PBE predicts that ordered Zr0.2Ti0.8N in Immm, no. 71 (at 6 GPa) has a density of states within about 0.2 eV of the Fermi level of 0.389 states/eV per atom.